First-principles data

[TASK on r2SCAN+rVV10 geometries] 2H-MoTe2 (space group P63/mmc) with Br replacing 1.56% of the Te atoms (4.1×10²⁰ cm⁻³), bulk van der Waals crystal, ordered neutral dopants, lattice fixed at undoped-host r2SCAN+rVV10 values, 3m site, without spin-orbit coupling (remark: the same calculation in HSE06 missed its lab check; another form is close in energy, and other methods may prefer it): rigid-band blue shift of the absorption edge of the undoped host at the same electron density = 0.059 eV, optical mass for the same number of electrons added to the frozen bands of the undoped host = 0.713 m_0, unscreened plasma frequency ħω_p (rigid-band model of the undoped host, same electron density) = 0.885 eV
[TASK on r2SCAN geometries] CdTe (F-43m) with N on 3.12% of the Te sites (4.5×10²⁰ cm⁻³), periodic array of neutral dopants, at the undoped r2SCAN+rVV10 lattice, no spin-orbit coupling (remark: the same calculation in HSE06 missed its lab check): rigid-band blue shift of the absorption edge of the undoped host at the same hole density = 0.241 eV, optical mass m_opt of the pristine host in the rigid-band approximation (RBA) at equivalent hole doping = 0.619 m_0, rigid-band unscreened plasma energy of the pristine host at equal hole density = 1.00 eV